DFT results

r²SCAN gives the (401) surface of Li3Ag2AuGa4Al2O12 in C2/m (remark: may be polar) a surface energy of 1.14 J/m². r²SCAN predicts that isomertieite (Pd11Sb2As2) has a bulk modulus of 163 GPa. r²SCAN predicts that PdPtGa2Al in P3m1, no. 156 has a shear modulus of 56 GPa and a Young's modulus of 148 GPa. r²SCAN+U predicts that Tl4WO5 in I4, no. 79 has a net magnetic moment of 0.00 μB per atom. r²SCAN+U predicts that Ni(HCO2)2·2H2O in P21/c has a computed least direct gap of 4.70 eV. r²SCAN+rVV10 predicts that TbYB4 in P6/mmm, no. 191 has a formation energy of -0.65 eV per atom. r²SCAN gives MgZnHf2N4 in R3m a volume of 11.7 Å³ per atom. r²SCAN+U predicts that Fe2Mo3O12 in P21/c, no. 14 has a formation energy of -1.85 eV per atom. In the lab, it shows a formation enthalpy of -2937 kJ/mol, or -1.791 eV/atom. r²SCAN+rVV10 predicts that Sn2SbTe in R3m, no. 160 has a net magnetic moment of 0.00 μB per atom. r²SCAN gives V5Ge3 in P63/mcm, no. 193 a density of 6.85 g/cm³, an energy above competing phases of 39 meV/atom, a cohesive energy of 4.76 eV/atom and a states at Fermi level of 0.69 per eV per atom. r²SCAN predicts that TaCo2Ru in P4/mmm, no. 123 has a density of 12.68 g/cm³, an energy above competing phases of 61 meV/atom, a cohesive energy of 6.08 eV/atom and a states at Fermi level of 0.55 per eV per atom. DD-r²SCANH with spin-orbit coupling gives Rb2MgBr4 in I4/mmm, no. 139 an excess of the least direct gap over the band gap by DD-r2SCANH of 0.17 eV.